formula, symmetry, case, method, remark, result
Sc₆P₂As₃Sb, "P1̄, #2", "Te_As center (site 1 of 2), substituted fraction x = 1/9", PBEsol, -, DOS within ~0.4 eV of E_F 0.181 states/eV per atom
V7Zn, R-3m, "neutral V vacancy (next to 13 V and 1 Zn), 32-atom cell", HSE06, -, DOS within ~0.4 eV of E_F 0.835 states/eV per atom
Pd₄In₃Al, "R3, #146", "Pd_Al⁰ center, 32 atoms/cell", vdW-DF-cx, -, DOS within ~0.4 eV of E_F 0.384 states/eV per atom
FeN₄, "P1̄, #2", "C_N center (3-fold site), substituted fraction x = 1/28", r2SCAN, -, DOS within ~0.4 eV of E_F 0.174 states/eV per atom; degree of spin polarisation around E_F -18.96 %; total magnetic moment per cell 1.026 Bohr magnetons; maximum spin magnetic moment on a single atom 0.798 Bohr magnetons
ScPtPd2, P4/mmm, "neutral Sc vacancy, 32-atom cell", PBEsol, -, DOS within ~0.4 eV of E_F 0.827 states/eV per atom
MgZr₅In₆, "P1̄, #2", "Sc_Zr center (next to 8 In, 1 Mg and 3 Zr), substituted fraction x = 1/10", r2SCAN, -, DOS within ~0.4 eV of E_F 0.550 states/eV per atom
TiTaW, "P3m1, #156", "Hf_Ta center, substituted fraction x = 1/9", HISS, -, DOS within ~0.4 eV of E_F 0.707 states/eV per atom
fcc Cu, -, -, AM05, -, DOS within ~0.4 eV of E_F 0.298 states/eV per atom
Ti4AuSbN2, P-6m2, "Sn substituting for Sb, 1 in 4", HSE06, -, DOS within ~0.4 eV of E_F 0.535 states/eV per atom
rocksalt CdSe, -, "Li_Cd center, substituted fraction x = 1/16", PBEsol, -, DOS within ~0.4 eV of E_F 0.409 states/eV per atom
Sc₃Cu₆Ga₅, "C2/m, #12", "V_Sc⁰ center (12-fold site), 28 atoms/cell", HISS, -, DOS within ~0.4 eV of E_F 0.340 states/eV per atom
WPd₇, "I4/mmm, #139", -, AM05, -, DOS within ~0.4 eV of E_F 0.873 states/eV per atom
Mg₄Ag₂Cu, "R3̄m, #166", "Al_Mg center (11-fold site), substituted fraction x = 1/16", LDA, -, DOS within ~0.4 eV of E_F 0.315 states/eV per atom
TaSi₂, "P3₂12, #153", "Ag_Si center, substituted fraction x = 1/18", r2SCAN, -, DOS within ~0.4 eV of E_F 0.260 states/eV per atom
Pt₃In, "C2/m, #12", -, rMS-RPBEl, -, DOS within ~0.4 eV of E_F 0.642 states/eV per atom
HfRhNi₄, "F4̄3m, #216", -, PBEsol, -, DOS within ~0.4 eV of E_F 1.411 states/eV per atom
TaNb₇N₅, "Amm2, #38", "V_N⁰ center (next to 6 Nb), 26 atoms/cell", HSEsol, -, DOS within ~0.4 eV of E_F 0.467 states/eV per atom
PtPd₃Se₈, "C2/m, #12", -, LDA, -, DOS within ~0.4 eV of E_F 0.382 states/eV per atom
TaRh₂Ni, "P4/mmm, #123", "Rh_Ni⁰ center, 32 atoms/cell", HSE06, -, DOS within ~0.4 eV of E_F 0.506 states/eV per atom
ScHfN2, P63/mmc, "neutral Sc-on-Hf antisite, 32-atom cell", r2SCAN+SOC, -, DOS within ~0.4 eV of E_F 0.256 states/eV per atom
TaNb₆C₃N₄, "Cm, #8", "Cl_N center (site 4 of 4), substituted fraction x = 1/12", r2SCAN, -, DOS within ~0.4 eV of E_F 0.418 states/eV per atom
La₂PdAu₃Ge₄, "P4mm, #99", "Ag_Au center (5-fold site), substituted fraction x = 1/12", r2SCAN+SOC, -, DOS within ~0.4 eV of E_F 0.369 states/eV per atom
Ir2CoPt, P4mm, "Pd substituting for Co, 1 in 8", AM05, -, DOS within ~0.4 eV of E_F 1.192 states/eV per atom; degree of spin polarisation around E_F -13.76 %; total magnetic moment per cell 10.19 Bohr magnetons; maximum spin magnetic moment on a single atom 1.501 Bohr magnetons
Ti₂WAl, "P4/mmm, #123", "Al_W⁰ center, 32 atoms/cell", PBEsol, -, DOS within ~0.4 eV of E_F 0.647 states/eV per atom
Fe3PtPdNi3, P4mm, "neutral Ni-on-Fe antisite (next to 4 Fe, 4 Ni and 4 Pd), 32-atom cell", PBEsol, -, DOS within ~0.4 eV of E_F 1.062 states/eV per atom; degree of spin polarisation around E_F -42.85 %; total magnetic moment per cell 41.74 Bohr magnetons; maximum spin magnetic moment on a single atom 2.929 Bohr magnetons
K₃Pt₂O₄, "Cmcm, #63", "V_Pt⁰ center (site 2 of 2), 36 atoms/cell", r2SCAN+SOC, "doubtful: the average over energy may be far from the value at the Fermi level itself, and can even change the other way", DOS within ~0.4 eV of E_F 0.491 states/eV per atom
K2MgCoH6, P-3, -, PBEsol+SOC, -, DOS within ~0.4 eV of E_F 0.279 states/eV per atom
In₃S₄, "I4₁/amd, #141", -, mBEEF, -, DOS within ~0.4 eV of E_F 0.335 states/eV per atom
Mo₈Ru, "I4/mmm, #139", "Ru_Mo⁰ center (next to 8 Mo), 27 atoms/cell", v2-sregTM, -, DOS within ~0.4 eV of E_F 0.918 states/eV per atom
Hf₁₂In₃Ga, "P4/mmm, #123", "V_Hf⁰ center (site 2 of 5), 32 atoms/cell", r2SCAN, -, DOS within ~0.4 eV of E_F 0.806 states/eV per atom
famatinite-type Cu₃AsSe₄, -, "Ta_Cu center (site 2 of 2), substituted fraction x = 1/15", PBEsol, -, DOS within ~0.4 eV of E_F 0.378 states/eV per atom
Au₃InBiSb, "Amm2, #38", -, GAM, -, DOS within ~0.4 eV of E_F 0.370 states/eV per atom